Calculated properties

tetragonal MoWSi4 (P4/nmm, tetragonal) by r²SCAN -> mean atomic volume 13.4 Å3/atom
monoclinic BaGeAs2O8 (C2/m, monoclinic) by AM05 (remark: doubtful: it includes the strain energy of another functional's geometry) -> E_form -1.64 eV/atom
CrAsS4 (C2/m), started as C2 by r²SCAN (remark: doubtful: it includes the strain energy of another functional's geometry) -> E − E(C2/m, form 1) -0.070 meV atom⁻¹
hexagonal HfCo7 (P-6m2, hexagonal) by r²SCAN -> theoretical energy band gap 0.00 eV
triclinic C16H11IO (P1, triclinic) by rVV10 -> direction-averaged hole mass m_h (harmonic mean) 1.999 m0
trigonal Zr2TiCN2 (P3m1, trigonal), +2.4% shear strain between [0001] and [1-100] by r²SCAN -> density of electronic states g(E) within roughly 0.2 eV on either side of the Fermi level 0.314 states/eV per atom, elastic strain energy 3.867 meV atom⁻¹, stress in shear 4.403 GPa
trigonal CsPdO6Br (P312, trigonal) by GGA-PBEsol -> shear modulus (VRH average) 25.36 GPa, VRH Young's modulus 66.32 GPa, C11 152.2 GPa, C12 69.18 GPa, C13 19.72 GPa
tetragonal Sc2FeZn4Ge2 (I4/mmm, tetragonal), spins ferromagnetic by r²SCAN -> length of lattice vector a 3.905 angstrom, lattice constant c 19.95 angstrom, theoretical density 6.031 g/cm^3, average nearest-neighbour interatomic distance 2.599 angstrom
tetragonal MgZrCu (P4/nmm, tetragonal) by GGA-PBEsol -> incompressibility 72 GPa
tetragonal Nb5Se2 (I4/mmm, tetragonal) by HSE12 -> theoretical energy band gap 0.00 eV
RuAu2O2F4 (C2/m) by SevenNet-0 (machine-learned potential) -> E_form -0.90 eV/atom
trigonal Zr2TiS2Se4 (P3m1, trigonal), +1% biaxial strain in the (0001) plane by r2SCAN+D3(BJ) -> mean atomic volume 23.8 Å3/atom
monoclinic XeC2O4F2 (C2/m, monoclinic), -4.5% biaxial strain in the (100) plane by rVV10 (remark: without LO-TO splitting) -> highest-frequency Γ mode without LO–TO splitting 2279 1/cm
In2SnI4 (C2/m) by DD-RSH-CAM -> theoretical minimum direct energy gap 2.402 eV
NbN (Fm-3m) by PBEsol+DMFT -> theoretical energy band gap 0.00 eV [expt.: band gap 0 eV (δ, cubic, a metal, no gap)]
rhombohedral MgAl2GeO6 (R3, rhombohedral), on the lattice of MgAl2SnO6 by HSE -> average nearest-neighbour interatomic distance 1.915 angstrom, average of the 6 shortest interatomic distances from the Ge site 1.933 angstrom
tetragonal Ni3Zn (I4/mmm, tetragonal) by MS1 -> avg. Fermi velocity v_F 3.633 10⁵ m/s, spin polarization near the Fermi level -50.57 %, largest local magnetic moment (spin contribution) 0.770 μ_B
PdSnSe3 (C2/m) by rev-vdW-DF2 -> E_form -0.28 eV/atom
AuHg4 (I4/mmm) by HSE12s -> density of electronic states g(E) within roughly 0.2 eV on either side of the Fermi level 0.350 states/eV per atom
rhombohedral TiHfCN (R3m, rhombohedral) by LDA -> E_form -1.74 eV/atom
orthorhombic ScAgHfS4 (Imma, orthorhombic), -3% uniaxial strain along [010] by PET-OMAD-S (machine-learned potential) -> elastic strain energy 3.711 meV atom⁻¹, uniaxial stress (tension positive) -1.898 GPa
monoclinic CsAlTe2 (C2/c, monoclinic) by GGA-PBEsol -> E_form -0.80 eV/atom
Al2Fe3Ge (R-3m) by PET-OMat-S (machine-learned potential) (remark: not the ground state) -> C44 57.65 GPa, ν_H 0.276, longitudinal acoustic velocity (polycrystalline average) 6.051 km s⁻¹, aggregate shear-wave velocity V_S 3.367 km s⁻¹, elastic-constant Debye temperature T_D 473.6 K
cubic CaNbS3 (Pm-3m, cubic), on the lattice of SrNbS3 by HISS -> density of electronic states g(E) within roughly 0.2 eV on either side of the Fermi level 0.226 states/eV per atom
Rb2MoOCl5 (I4mm), +2% biaxial strain in the (110) plane, other dimensions held by GGA-PBEsol -> net magnetic moment μ 0.11 Bohr magnetons per atom
tetragonal Ti5Zn2Al (I4/mmm, tetragonal) by r²SCAN -> E_form -0.26 eV/atom
Mg2Cu3ZnO6 (Pm) by r2SCAN+rVV10 -> E_form -1.64 eV/atom
triclinic C14H12O8S4 (P-1, triclinic), +3.6% uniaxial strain along [100] by PET-OMat-S+D3(BJ) (machine-learned potential) -> elastic strain energy 0.380 meV atom⁻¹, uniaxial stress (tension positive) 0.358 GPa
tetragonal In2GaTe2S (P4mm, tetragonal), at 4 GPa by LAK -> density of electronic states g(E) within roughly 0.2 eV on either side of the Fermi level 0.347 states/eV per atom
monoclinic SnGeSi4 (Cm, monoclinic) by PET-OMAD-S (machine-learned potential) -> elastic-constant Debye temperature T_D 373.8 K
trigonal InAl5P2As4 (P3m1, trigonal) by r2SCAN+D3(BJ) -> optical absorption threshold at 10 per micron 2.997 eV, 589 nm reflectivity 28.37 %, index of refraction at 589 nm 3.278, extinction coefficient k at 589 nm 0.067, index of refraction at 193 nm 1.505, extinction coefficient k at 193 nm 2.816
orthorhombic C2N2S (Cmce, orthorhombic), on the lattice of C2N2Se by r2SCAN+D3(BJ) -> effective mass of electrons 1.47 m0